[PBEsol] CuInCr2Se6 in R3: heat of formation = -0.35 eV atom⁻¹
[rev-vdW-DF2] SnWSe4 in P-3m1: heat of formation = -0.21 eV atom⁻¹
[PET-OMat-S (machine-learned potential)] Al2NP in P3m1: heat of formation = -0.71 eV atom⁻¹
[PBE] PTaO4 in Cmmm: heat of formation = -1.83 eV atom⁻¹
[SevenNet-l3i5 (machine-learned potential)] In4P3Sb in Amm2: heat of formation = -0.17 eV atom⁻¹
[AM05] Co3Au3PdZn in P4mm (remark: doubtful: it includes the strain energy of another functional's geometry): heat of formation = 0.12 eV atom⁻¹
[r2SCAN+D3(BJ)] WMo2VS8 in Imm2: heat of formation = -1.05 eV atom⁻¹
[PBEsol] Sc2YN3 in I4/mmm: heat of formation = -1.96 eV atom⁻¹
[MACE-MPA-0 (machine-learned potential)] TiSiC2 in R3m: heat of formation = -0.07 eV atom⁻¹
[PBE+D3(BJ)] AlB3As4 in Imm2: heat of formation = 0.56 eV atom⁻¹
[PBEsol] GdYPt2Sn2 in R3m: heat of formation = -1.03 eV atom⁻¹
[SCAN] Y2O3 in P4_2/nnm (remark: doubtful: it includes the strain energy of another functional's geometry): heat of formation = -3.48 eV atom⁻¹ [expt.: Y2O3 (Ia-3): formation enthalpy = -1905.3 kJ/mol, or -3.9494 eV/atom (298 K)]
[PBEsol] CoNi4Cu5 in P-6m2 (remark: doubtful): heat of formation = 0.07 eV atom⁻¹
[PBE] MgZnO2 in P3m1 (remark: doubtful: it includes the strain energy of another functional's geometry): heat of formation = -2.01 eV atom⁻¹
[PBEsol] Sc2V2CoCu in P4/mmm: heat of formation = -0.01 eV atom⁻¹
[PBE] CoNiGeSi in Pmn2_1 (remark: doubtful: it includes the strain energy of another functional's geometry): heat of formation = -0.32 eV atom⁻¹